DFT results

A surface Al atom (bonded to 6 Ni and 2 Al, and to C and Al of the adsorbate; 0.3 Å above the adsorbate-free surface's top heavy atom) beside intact adsorbed AlMe3 on bare NiAl(110) (coverage 1.08 per nm²) was studied in RPBE ΔSCF on r2SCAN+rVV10 geometries (remark: its lab check passed, but had no case like this), where its ΔE_B(Al 2p3/2) relative to the substrate line equals 0.26 eV.

A surface Al atom (bonded to 3 O, and to Cl of the adsorbate; 0.2 Å below the adsorbate-free surface's top heavy atom) beside intact adsorbed AlMe2Cl on bare non-crystalline Al2O3 (adsorbed at a surface density of 0.90 × 10¹⁴ per cm²) was studied in r2SCAN ΔSCF on r2SCAN+rVV10 geometries (remark: its lab check passed, but had no case like this; one small patch, and a learned potential made the glass; at best metastable, as a reacted form is lower), where its ΔE_B(Al 2p3/2) relative to the substrate line equals 0.02 eV, its initial-state Al 2p3/2 chemical shift referenced to the substrate signal equals -0.16 eV and its final-state relaxation term in BE(Al 2p3/2) − BE(substrate Al 2p3/2) equals 0.18 eV.

A surface Al atom (bonded to 6 Ru and 2 Al, and to W of the adsorbate; 0.3 Å below the adsorbate-free surface's top heavy atom) beside intact adsorbed WCl5 on clean RuAl(110) surface (adsorbed at a surface density of 1.00 × 10¹⁴ per cm²) was studied in PBEsol ΔSCF on r2SCAN+rVV10 geometries (remark: its lab check passed, but had no case like this; at best metastable, as a reacted form is lower), where its ΔE_B(Al 2p3/2) relative to the substrate line equals -0.29 eV.

Within RPBE ΔSCF on r2SCAN+rVV10 geometries, an Al atom (bonded to 4 C; one of 2 alike) of gaseous trimethylaluminium dimer (Al2Me6) (isolated molecule) (remark: its lab check passed, but lacked some of these elements) is found to have a ΔE_B(Al 2p3/2) relative to Al bound to 3 Cl in AlCl3(g) of -3.52 eV.

An Al atom (bonded to 3 C, and to N of the surface) of intact adsorbed AlEt3 on clean TiN(100) surface (adsorbed at a surface density of 0.86 × 10¹⁴ per cm²) was studied in r2SCAN ΔSCF on r2SCAN+rVV10 geometries (remark: not checked against measurements; the hole is probably overscreened in this small cell), where its core-level Al 2p3/2 binding-energy shift (relative to Al bonded to 3 C in gaseous AlEt3, after adding the adsorbate-free surface's work function) equals -2.77 eV and its final-state (screening) part of the Al 2p3/2 shift (relative to Al bonded to 3 C in gaseous AlEt3, after adding the adsorbate-free surface's work function) equals -2.25 eV.

An Al atom (in AlCl2; bonded to 2 Cl, and to 2 N of the surface) of the adsorbed product of the step N-H* + AlCl3 → N-AlCl2* + HCl on AlN(10-10), with one NH2 on each top Al and one H on each top N (coverage 1.08 per nm²) was studied in PBEsol ΔSCF on r2SCAN+rVV10 geometries (remark: not checked against measurements; the product may have lower forms), where its ΔE_B(Al 2p3/2) relative to Al bound to 3 Cl in AlCl3(g) equals -3.81 eV.

Within HSE06 ΔSCF on r2SCAN+rVV10 geometries, an Al atom (bonded to 3 C, and to O of the surface) of intact adsorbed Al2Me6 on OH-terminated α-cristobalite SiO2(101) bearing 4.9 single Si–OH groups per square nanometer (adsorbed at a surface density of 0.61 × 10¹⁴ per cm²) (remark: not checked against measurements; partly dissociated, with a bond stretched by over 18%) is found to have a core-level Al 2p3/2 binding-energy shift (relative to Al bonded to 4 C in gaseous Al2Me6) of -0.54 eV.

An Al atom (bonded to H and 2 C, and to 3 Si of the surface) of intact adsorbed AlHMe2 on pristine p(2×2)-reconstructed Si(100) with buckled dimers (adsorbed at a surface density of 0.85 × 10¹⁴ per cm²) was studied in HSE06 ΔSCF on r2SCAN+rVV10 geometries (remark: not checked against measurements; at best metastable, as a reacted form is lower; less sure, as electrons probably drifted into a level that the hole pulls down), where its core-level Al 2p3/2 binding-energy shift (relative to Al bonded to H and 2 C in gaseous AlHMe2) equals -0.01 eV.

Within r2SCAN ΔSCF on r2SCAN+rVV10 geometries, an Al atom (bonded to 3 Cl, and to N of the surface) of intact adsorbed AlCl3 on bare β-Si3N4(0001) (coverage 0.67 per nm²) (remark: not checked against measurements; the surface is metastable, as it has a lower form; at best metastable, as a reacted form is lower) is found to have a ΔE_B(Al 2p3/2) relative to Al bound to 3 Cl in AlCl3(g) of -1.31 eV, an initial-state term of ΔE_B(Al 2p3/2) relative to Al attached to 3 Cl in AlCl3 gas of 0.09 eV and a final-state contribution to the Al 2p3/2 core-level shift relative to Al bonded to 3 Cl in gas-phase AlCl3 of -1.40 eV.

Within PBEsol ΔSCF on r2SCAN+rVV10 geometries, an Al atom (bonded to 3 C, and to 2 Ni of the surface) of intact adsorbed AlEt3 on bare NiSi (010) substrate (Pnma axes, b < a, c) (adsorbed at a surface density of 0.89 × 10¹⁴ per cm²) (remark: not checked against measurements; the thin slab distorts; the surface is metastable, as it has a lower form; at best metastable, as a reacted form is lower) is found to have a core-level Al 2p3/2 binding-energy shift (relative to Al bonded to 3 C in gaseous AlEt3, after adding the adsorbate-free surface's work function) of -1.87 eV.